First-principles data

- α-cristobalite SiO2(101) with 4.9 single silanols per nm², band of the umbrella of CH3 bonded to two Al (one mode per cell) at the reacting site after the step O-SiMe3* + Al2Me6 → O-Al2Me5* + SiMe4 (earlier: SiMe3(NMe2) binds at O-H and loses NMe2 as HNMe2), 1.6 nm² cell: PBEsol (remark: such values missed their lab check in r2SCAN+rVV10; the product may have lower forms) harmonic wavenumber 876 cm-1